formula, symmetry, case, theory, remark, defect formation energy [eV]
SnGeSe2, Cm, "neutral Se vacancy (site 3 of 8), 48-atom cell, from the pure elements", SevenNet-l3i5 (machine-learned potential), -, 1.75
TaRh2Ni, P4/mmm, "neutral Rh-on-Ni antisite, 32-atom cell, from the pure elements", optPBE-vdW, doubtful: it includes the strain energy of another functional's geometry, -0.05
Hf5Sb3, Fmmm, "neutral Hf vacancy (11-fold site), 32-atom cell, Hf-rich", DFT-HSE06, doubtful: it includes the strain energy of another functional's geometry, 2.33
MgZn2S3, I-4m2, "neutral Cu interstitial, 30-atom cell, from the pure elements", DFT (LDA), doubtful: it includes the strain energy of another functional's geometry, 2.85
Al2GeMgN4, "Pm, monoclinic", "point defect Mg_Ge (q = 0), vs. pure elements, 32 atoms/cell", PBEsol+D3, doubtful: it includes the strain energy of another functional's geometry, 2.13
Fe4GaSc, "F-43m, cubic", "point defect V_Sc (q = 0), vs. pure elements, 24 atoms/cell", MACE-MPA-0 (machine-learned potential), -, 3.70
Al2O3, "Pm, monoclinic", "point defect V_O (q = 0) (site 1 of 9), supercell size: 30 atoms, chemical potential limit: Al-rich", LAK, doubtful: it includes the strain energy of another functional's geometry, 1.42
Bi4SeY5, "I4/m, tetragonal", "point defect V_Y (q = 0) (next to 4 Bi and 2 Se), vs. pure elements, 30 atoms/cell", DFT-HSE06, doubtful: it includes the strain energy of another functional's geometry, 2.42
ordered Ga0.875Al0.125As0.25Sb0.75, "Pm, monoclinic", "point defect V_Sb (q = 0) (site 2 of 6), vs. pure elements, 32 atoms/cell", vdW-DF-cx, doubtful: it includes the strain energy of another functional's geometry, 2.12
CHf2N, "R3m, rhombohedral", "point defect C_i (q = 0), vs. pure elements, 28 atoms/cell", r2SCAN+D3(BJ)-ATM, -, 1.13
As4Cu2Fe2Sr3, "P-3m1, trigonal", "point defect V_Sr (q = 0) (next to 6 As, 3 Cu and 3 Fe), vs. pure elements, 33 atoms/cell", DFT-r2SCAN, -, 3.37
Ba2O6RuTi, "P4/mmm, tetragonal", "point defect V_Ru (q = 0), vs. pure elements, 40 atoms/cell", MACE-MPA-0 (machine-learned potential), -, 1.84